r2SCAN+rVV10 run on LiSrP (P63/mmc) finished: ρ = 3.16 g/cm3, energy above the convex hull of competing phases = -72 meV atom⁻¹, cohesive energy (E_coh) = 3.53 eV per atom
r2SCAN+rVV10 run on Th2SbN2 (I4/mmm) finished: ρ = 9.07 g/cm3, energy above the convex hull of competing phases = -28 meV atom⁻¹, cohesive energy (E_coh) = 6.79 eV per atom, DOS at the Fermi level = 0.18 per eV per atom; vs observed: density = 9.17 g/cm³ (U2N2Sb type, X-ray density)